Computed values

Crystal	Symmetry	System	Functional	Remark	Result
magnesium oxide (MgO)	-	B$_\text{Mg}$-Al$_\text{Mg}$	r²SCAN	Al_Mg–B_Mg can rearrange into a lower defect	(+2/+1) defect level above the top of the valence band 4.48 eV
rhodium fluoride (RhF$_{3}$)	R$\bar{3}$c, rhombohedral	V$_\text{Rh}$ defect	r²SCAN with HSE06 band edges	-	(-1/-2) defect level above the top of the valence band 2.17 eV; (-1/-2) defect level below the bottom of the conduction band 0.97 eV; (-2/-3) defect level above the top of the valence band 2.58 eV; (-2/-3) defect level below the bottom of the conduction band 0.57 eV
Y$_{2}$Hf$_{2}$O$_{5}$Se$_{2}$	I4/mmm, tetragonal	V$_\text{Se}$ defect	HSE	further charges may be stable	(+2/+1) defect level above the top of the valence band 1.59 eV; (+2/+1) defect level below the bottom of the conduction band 1.51 eV; (+1/0) defect level above the top of the valence band 2.19 eV; (+1/0) defect level below the bottom of the conduction band 0.90 eV
gallium nitride (GaN)	-	P$_\text{N}$-Ca$_\text{Ga}$	HSE	Ca_Ga–P_N(+5) can rearrange into a lower defect; Ca_Ga–P_N(+5) may not be converged; Ca_Ga–P_N can rearrange into a lower defect	(+5/+1) defect level above the top of the valence band 0.48 eV; (+5/+1) defect level below the bottom of the conduction band 2.72 eV
CdZn3Se4	P-4m2	Li on Cd's site	HSE	-	(0/-1) defect level above the top of the valence band 0.10 eV; (0/-1) defect level below the bottom of the conduction band 2.01 eV
chalcopyrite CuInSe2	I-42d	Se on In's site	r²SCAN with HSE06 band edges	-	(+1/0) defect level above the top of the valence band 0.40 eV; (+1/0) defect level below the bottom of the conduction band 0.36 eV; (0/-1) defect level above the top of the valence band 0.67 eV; (0/-1) defect level below the bottom of the conduction band 0.08 eV
strontium indium sulfide (SrIn$_{2}$S$_{4}$)	Fddd, orthorhombic	V$_\text{S}$ defect, site 32h at 0.0 0.09 0.5	DD-RSH-CAM	further charges may be stable	(+2/0) defect level above the top of the valence band 2.04 eV; (+2/0) defect level below the bottom of the conduction band 1.79 eV; (0/-1) defect level above the top of the valence band 3.54 eV; (0/-1) defect level below the bottom of the conduction band 0.29 eV; (-1/-2) defect level above the top of the valence band 3.77 eV; (-1/-2) defect level below the bottom of the conduction band 0.05 eV
delafossite CuScO2	R-3m	Sc on Cu's site	r²SCAN with HSE06 band edges	-	(+2/+1) defect level above the top of the valence band 2.12 eV; (+2/+1) defect level below the bottom of the conduction band 1.47 eV; (+1/0) defect level above the top of the valence band 2.43 eV; (+1/0) defect level below the bottom of the conduction band 1.17 eV; (0/-1) defect level above the top of the valence band 2.89 eV; (0/-1) defect level below the bottom of the conduction band 0.71 eV
Ca$_{4}$SiN$_{4}$	P2$_{1}$/c, monoclinic	V$_\text{Ca}$ defect, site 4e at 0.35 0.65 0.23	r²SCAN with HSE06 band edges	-	(-1/-2) defect level above the top of the valence band 1.19 eV; (-1/-2) defect level below the bottom of the conduction band 1.28 eV
aragonite CaCO$_{3}$	Pnma, orthorhombic	Li$_\text{Ca}$ defect	DD-RSH-CAM	further charges may be stable	(0/-1) defect level above the top of the valence band 2.32 eV; (0/-1) defect level below the bottom of the conduction band 6.74 eV
mercury cadmium chloride (HgCd$_{3}$Cl$_{8}$)	R$\bar{3}$m, rhombohedral	S$_\text{Cl}$ defect, site 18h at 0.16 0.84 0.58	r²SCAN+rVV10 with HSE06 band edges	-	(+3/+1) defect level above the top of the valence band 0.66 eV; (+3/+1) defect level below the bottom of the conduction band 3.12 eV; (+1/0) defect level above the top of the valence band 1.21 eV; (+1/0) defect level below the bottom of the conduction band 2.57 eV; (0/-1) defect level above the top of the valence band 1.57 eV; (0/-1) defect level below the bottom of the conduction band 2.21 eV
Zn$_{2}$SeS	R3m, rhombohedral	V$_\text{Zn}$ defect, site 3a at 0 0 0.49	r²SCAN with HSE06 band edges	-	(-1/-2) defect level above the top of the valence band 0.95 eV; (-1/-2) defect level below the bottom of the conduction band 1.66 eV
smithsonite (ZnCO$_{3}$)	R$\bar{3}$c, rhombohedral	S$_\text{O}$ defect	HSE	-	(+1/0) defect level above the top of the valence band 1.04 eV; (+1/0) defect level below the bottom of the conduction band 4.78 eV
Ag$_{2}$AlBS$_{4}$	I$\bar{4}$, tetragonal	Mg$_\text{Al}$ defect	r²SCAN with HSE06 band edges	-	(0/-1) defect level above the top of the valence band 0.24 eV; (0/-1) defect level below the bottom of the conduction band 2.99 eV
Au$_{2}$(SeO$_{3}$)$_{2}$(SeO$_{4}$)	Cmc2$_{1}$, orthorhombic	S$_\text{O}$ defect, site 8b at 0.08 0.04 0.18	r²SCAN+rVV10 with HSE06 band edges	-	(+1/0) defect level above the top of the valence band 0.89 eV; (+1/0) defect level below the bottom of the conduction band 1.78 eV
Hf$_{2}$ON$_{2}$	I4/mmm, tetragonal	F$_\text{O}$ defect	HSE	-	(+1/0) defect level above the top of the valence band 2.99 eV; (+1/0) defect level below the bottom of the conduction band 0.04 eV
Sr3BiN	Pm-3m	Sr vacancy	r²SCAN+rVV10 with HSE06 band edges	further charges may be stable	(+1/-1) defect level above the top of the valence band 0.02 eV; (+1/-1) defect level below the bottom of the conduction band 0.90 eV; (-1/-2) defect level above the top of the valence band 0.02 eV; (-1/-2) defect level below the bottom of the conduction band 0.90 eV
chalcopyrite MgSnSb$_{2}$	-	V$_\text{Sn}$ defect	HSE	further charges may be stable	(+2/0) defect level above the top of the valence band 0.10 eV; (+2/0) defect level below the bottom of the conduction band 0.93 eV
zinc-blende BP	-	Be$_\text{B}$ defect	r²SCAN with HSE06 band edges	-	(0/-1) defect level above the top of the valence band 0.21 eV; (0/-1) defect level below the bottom of the conduction band 1.76 eV
monoclinic Cu$_{2}$SiS$_{3}$	-	Ni$_\text{Cu}$ defect, site 4a at 0 0.25 0.5	HSE	-	(+1/0) defect level above the top of the valence band 0.31 eV; (+1/0) defect level below the bottom of the conduction band 2.14 eV; (0/-1) defect level above the top of the valence band 2.19 eV; (0/-1) defect level below the bottom of the conduction band 0.27 eV
β-Ga$_{2}$O$_{3}$	-	Ca$_\text{Ga}$-Be$_\text{Ga}$	PBE0	-	(0/-1) defect level above the top of the valence band 1.94 eV; (-1/-2) defect level above the top of the valence band 2.23 eV
monoclinic HfO2	P21/c	Lu on Hf's site next to Si on Hf's site	PBE0	some electrons of Lu_Hf–Si_Hf(-2) may be the host's own; some electrons of Lu_Hf–Si_Hf(-3) may be the host's own	(-2/-3) defect level above the top of the valence band 5.63 eV
Sr$_{2}$BN$_{2}$F	Pnma, orthorhombic	Si$_\text{B}$ defect	r²SCAN with HSE06 band edges	-	(+1/0) defect level above the top of the valence band 1.23 eV; (+1/0) defect level below the bottom of the conduction band 2.51 eV; (0/-1) defect level above the top of the valence band 1.93 eV; (0/-1) defect level below the bottom of the conduction band 1.82 eV
indium gallium zinc oxide (InGaZnO$_{4}$)	P2/m, monoclinic	N$_\text{O}$-Al$_\text{Zn}$, an ordered alloy	HSE	-	(+1/0) defect level above the top of the valence band 1.33 eV; (+1/0) defect level below the bottom of the conduction band 1.65 eV
potassium neodymium sulfide (KNdS$_{2}$)	R$\bar{3}$m, rhombohedral	H$_\text{i}$ defect	DD-RSH-CAM	4f levels left out	(+1/-1) defect level above the top of the valence band 2.63 eV; (+1/-1) defect level below the bottom of the conduction band 1.23 eV
β-Si$_{3}$N$_{4}$	-	Al$_\text{Si}$ defect	HSE	-	(0/-1) defect level above the top of the valence band 0.59 eV; (0/-1) defect level below the bottom of the conduction band 5.18 eV
KTbS2	R-3m	interstitial H	r²SCAN+rVV10 with HSE06 band edges	4f levels left out	(+1/-1) defect level above the top of the valence band 2.03 eV; (+1/-1) defect level below the bottom of the conduction band 1.17 eV
orthorhombic Sr2Si	Pnma	C on Si's site	DD-RSH-CAM	-	(+1/0) defect level above the top of the valence band 0.65 eV; (+1/0) defect level below the bottom of the conduction band 0.11 eV
galena (PbS)	-	V$_\text{Pb}$ defect	HSE	-	(0/-1) defect level above the top of the valence band 0.00 eV; (0/-1) defect level below the bottom of the conduction band 0.81 eV; (-1/-2) defect level above the top of the valence band 0.00 eV; (-1/-2) defect level below the bottom of the conduction band 0.81 eV
copper platinum sulfide (CuPt$_{2}$S$_{4}$)	P2/m, monoclinic	V$_\text{S}$ defect, site 2n at 0.24 0.5 0.78	DD-RSH-CAM	-	(0/-1) defect level above the top of the valence band 0.74 eV; (0/-1) defect level below the bottom of the conduction band 0.12 eV
ScAl3C3	P63/mmc	Si on Al's site, site 2c at 1/3 2/3 0.25	DD-RSH-CAM	further charges may be stable	(+1/0) defect level above the top of the valence band 0.77 eV; (+1/0) defect level below the bottom of the conduction band 0.00 eV
stannite Cu$_{2}$HgSiTe$_{4}$	-	V$_\text{Cu}$ defect	HSE	-	(0/-1) defect level above the top of the valence band 0.02 eV; (0/-1) defect level below the bottom of the conduction band 0.82 eV